Computed values

trigonal MoGeO2 (space group P3m1); DFT (LDA); V/N 11.6 Å³/atom
chalcopyrite silver aluminum diselenide; DFT (r2SCAN); elastic constant C13 51.84 GPa; elastic constant C33 69.83 GPa; elastic constant C44 21.43 GPa; Poisson's ratio (Hill) 0.365; isotropic aggregate VP 4.101 km s⁻¹; transverse sound velocity vt of the polycrystalline aggregate 1.893 km s⁻¹
hexagonal W4Ni3 (space group P6/mmm); MACE-MPA-0 (machine-learned potential); E_form 0.01 eV per atom
tetragonal RhNi3Cu4 (space group I4/mmm), at 20 GPa; DFT (r2SCAN); net magnetization 0.24 μ_B/atom
Ag8CuSn3 (space group P3m1); hybrid DFT (HSE06); E_form 0.11 eV per atom
cyclododecasulfur (elemental sulfur), -3% biaxial strain in the (001) plane; GW (G0W0@r2SCAN); calculated energy gap 3.42 eV; vs experiment: unstrained S (Fddd): band gap 2.6 eV (300 K)
TlCdCrBr6 (space group P312); DFT (LDA); maximum spin magnetic moment on a single atom 2.709 μB; magneto-crystalline anisotropy energy per atom (positive values indicate an easy axis) -0.004 meV per atom; K_MCA (> 0 for an easy axis) -0.022 MJ/m³; orbital magnetic moment μL of the most magnetic species 0.015 μB
hexagonal TiWAs (space group P-62m); LAK; V/N 15.8 Å³/atom
orthorhombic CsRb3Na2Li2Te4 (space group Fmm2); DFT-PBEsol; hole eff. mass (directional harmonic avg.) 0.843 m_e
monoclinic C10H4Sb2S2 (space group P2_1/c); HSE06+D3(BJ) (remark: doubtful); calculated smallest direct gap 0.909 eV
hexagonal CrS (chromous sulfide) (space group P6_3/mmc); SevenNet-0 (machine-learned potential) (remark: not the ground state); VRH shear modulus G 39.79 GPa; aggregate Young's modulus Y (VRH) 100.3 GPa; elastic constant C11 118.6 GPa; elastic constant C12 64.20 GPa; elastic constant C13 27.12 GPa; elastic constant C33 152.3 GPa
rhombohedral Pb2SiC (space group R3m), at 0.5 GPa; HISS; DOS within ~0.2 eV of EF 0.213 states/eV per atom